First-principles data

[r²SCAN] Ta4C2N [R-3m]: magnetic moment = 0.00 μB/atom
[r²SCAN] sillenite Bi12BO20: largest atomic moment = 0.15 μB, magnetisation = 0.02 T, size of the spin polarisation at Fermi level = 100 %, lead of parallel spins over the best other order = 14 meV per magnetic atom
[HSEsol] ordered Mg0.5Hg0.5S [I-42d]: formation energy = -0.92 eV/atom
[r²SCAN] Lu2 Mg1 S4 [Fd-3m]: density = 5.08 g/cm³, energy above competing phases = -13 meV/atom, cohesive energy = 5.32 eV/atom
[r2SCAN+U] Gd4 Mo4 O11 [Pbam]: theoretical height of the onset of absorption above the band gap = 0.30 eV, birefringence at 589 nm = 0.217, refractive index at 589 nm = 2.68
[r²SCAN] Ir1 La2 Li1 O6 [P21/c]: formation energy = -2.58 eV/atom
[r2SCAN+rVV10] Na2 O4 Te1 [P21/c]: density = 4.35 g/cm³, energy above competing phases = -16 meV/atom, cohesive energy = 3.91 eV/atom [expt.: Na2 O4 Te1 (orthorhombic, Pbcn): density 4.28 g/cm³ (measured density)]
[r²SCAN] F7 Rb2 Te1 [C2/c]: volume = 17.1 Å³/atom
[r2SCAN, of the electrons alone, at long wavelengths] hexagonal YInO3 [P63cm]: refractive index = 2.013, birefringence = 0.028
[HSE06 with spin-orbit coupling where it matters, over all directions] In3SbTe3 [Cm], carriers: electrons: electron effective mass = 0.11 m_e
[HSE06] B1 Cu1 S2 [I-42d]: lattice thermal conductivity along a at 300 K by the Boltzmann equation in HSE06 = 10.24 W/(m K), lattice thermal conductivity along b at 300 K by the Boltzmann equation in HSE06 = 10.24 W/(m K), lattice thermal conductivity along c at 300 K by the Boltzmann equation in HSE06 = 12.04 W/(m K), free path beyond which half of the heat is carried at 300 K by the Boltzmann equation in HSE06 = 220.4 nm, mean lattice thermal conductivity with one isotope of each element at 300 K by the Boltzmann equation in HSE06 = 11.00 W/(m K), share of the heat-carrying phonons' scattering that is by four-phonon collisions at 300 K by the Boltzmann equation in HSE06 = 9.0 %
[r2SCAN+rVV10] Mg3 O6 Te1(14-50) slab [R-3]: surface energy = 1.68 J/m2